According to PET-OMat-S (machine-learned potential), VRe7 (P4/mmm) has an elastic constant C44 of 146.0 GPa, a Poisson's ratio (Hill average) of 0.361, a longitudinal speed of sound in a polycrystal of 4.910 km/s, a transverse speed of sound in a polycrystal of 2.292 km/s and an elastic Debye temperature of 312.1 K.

According to PET-OMat-S (machine-learned potential), trigonal VTi2SiC4 (P3m1) has an elastic constant C44 of 59.68 GPa, a Poisson's ratio (Hill average) of 0.336, a longitudinal speed of sound in a polycrystal of 8.258 km/s, a transverse speed of sound in a polycrystal of 4.100 km/s and an elastic Debye temperature of 596.4 K.

At the PET-OMat-S (machine-learned potential) level, tetragonal Fe2Ru9Ag (P4/mmm) shows an elastic constant C44 of 161.6 GPa, a Poisson's ratio (Hill average) of 0.258, a longitudinal speed of sound in a polycrystal of 6.014 km/s, a transverse speed of sound in a polycrystal of 3.435 km/s and an elastic Debye temperature of 476.1 K.

According to PET-MAD-S 1.6+D3(BJ) (machine-learned potential), hexagonal BiSF (P6_3mc) (lattice parameters set to BiSeF values) has an elastic constant C44 of 7.33 GPa, a Poisson's ratio (Hill average) of 0.243, a longitudinal speed of sound in a polycrystal of 2.341 km/s, a transverse speed of sound in a polycrystal of 1.363 km/s and an elastic Debye temperature of 157.3 K.

At the MACE-MPA-0 (machine-learned potential) level, hexagonal Mg2Y2O5 (P6_3/mmc) shows an elastic constant C44 of 50.64 GPa, a Poisson's ratio (Hill average) of 0.312, a longitudinal speed of sound in a polycrystal of 6.912 km/s, a transverse speed of sound in a polycrystal of 3.613 km/s and an elastic Debye temperature of 491.6 K.

At the DFT-PBEsol level, cubic Sc3Sn (Pm-3m) shows an elastic constant C44 of 43.65 GPa, a Poisson's ratio (Hill average) of 0.296, a longitudinal speed of sound in a polycrystal of 4.880 km/s, a transverse speed of sound in a polycrystal of 2.629 km/s and an elastic Debye temperature of 312.2 K.

At the MACE-MPA-0 (machine-learned potential) level, trigonal Cd6SSeTe4 (P3m1) shows an elastic constant C44 of 10.14 GPa, a Poisson's ratio (Hill average) of 0.347, a longitudinal speed of sound in a polycrystal of 3.127 km/s, a transverse speed of sound in a polycrystal of 1.514 km/s and an elastic Debye temperature of 156.4 K.

At the PET-OMat-S (machine-learned potential) level, FeCo2Al3 (I4/mmm) shows an elastic constant C44 of 139.4 GPa, a Poisson's ratio (Hill average) of 0.226, a longitudinal speed of sound in a polycrystal of 7.395 km/s, a transverse speed of sound in a polycrystal of 4.402 km/s and an elastic Debye temperature of 640.3 K.